At the r²SCAN level, Ti3Al (space group P63/mmc) shows a theoretical gap between filled and empty levels of 0.000 eV. According to HSE, a slab cut parallel to the (100) plane of Rh7V3 (thickness ≈ 13 Å, indexed as {110} in the underlying cubic cell) has a density of states within about 0.2 eV of the Fermi level of 0.558 states/eV per atom. According to r²SCAN, a (010)-oriented surface of AgF4Sc (space group P21/c) (7.8 Å slab) has an electron affinity of 3.88 eV. According to mBEEF, NbRh3 (space group Pm-3m) has a density of states within about 0.4 eV of the Fermi level of 0.509 states/eV per atom. According to r²SCAN, wurtzite BP (space group P63mc) has a formation energy of -0.48 eV/atom. As measured, BP (phase not stated) has a formation enthalpy of -27.6 kcal/mol, or -0.598 eV/atom (298 K, crystalline, fluorine bomb calorimetry). At the BEEF-vdW level, a (10-10)-oriented surface of Ba7CaSr4 (space group P-3m1) (11.7 Å slab) shows a theoretical band gap of 0.00 eV. According to r²SCAN, BaIn4Sb2 (space group C2/m) has a density of states within about 0.2 eV of the Fermi level of 0.267 states/eV per atom. According to GGA-PBEsol, Ba3CoMn2O9 (space group R3m) has a lattice constant a of 5.582 Å and a lattice constant c of 20.62 Å.